DFT results

* amorphous In-Ga mixed oxide with a molar In-to-Ga ratio of 2:1, In atom (bonded to 6 O at 2.10 to 2.30 Å), defect-free, quenched sample 5: r2SCAN with semicore states (remark: such values missed their lab check, which had only other elements; a learned potential made the glass) C_Q(¹¹⁵In) -169 MHz
* wurtzite Al0.67Sc0.33N with Zn on 8.33% of the cation sites and Si on 8.33% of the cation sites, stress-free, one quasi-random Al24Sc16Si4Zn4N48 cell, uniform polarization reversal through the layered hexagonal structure: r2SCAN+rVV10 (remark: not checked against measurements) ferroelectric switching barrier 116.0 meV per formula unit, energy difference between the reversed and initial states at fixed dopant positions 3.8 meV per formula unit, spontaneous polarization Ps (half the switched charge along c) 112.7 μC/cm²
* amorphous phase of In-Ga-Zn-O with 2:1:2 cation stoichiometry, O atom (bonded to 1 In and 2 Ga; 4.00 Å from the defect) at interstitial H (charge -1; as H on metal; nearest metals Zn at 1.6 Å, Ga at 2.9 Å, In at 3.0 Å, Zn at 3.0 Å and In at 3.5 Å): r2SCAN (remark: such values missed their lab check; a learned potential made the glass; usually not the lowest form at this charge) oxygen-17 quadrupolar coupling C_Q 4.96 MHz, EFG asymmetry parameter η 0.37
* diffusion of the interstitial F along the Σ9 (221)[1-10] symmetric tilt grain boundary in CsCl-type NiAl: RPBE (remark: not checked against measurements) energy change on moving the defect from bulk NiAl to the boundary (negative if energetically favourable) -2.12 eV